DFT results

| compound | symmetry | method | CIE L* | a* (CIELAB colour) | CIELAB b* | metric chroma C*ab |
|---|---|---|---|---|---|---|
| Sc2Ni4Zn5 intermetallic | Fmmm | r2SCAN | 77 | 1 | -3 | 3 |
| Ba2CaMg3Sn4 intermetallic | P-4m2 | r2SCAN | 74 | -2 | -3 | 4 |
| Ca2Cu3AuGa4 | P-4m2 | r2SCAN | 89 | -1 | 5 | 5 |
| PdAu4Sn intermetallic | C2/m | r2SCAN | 82 | 1 | 3 | 3 |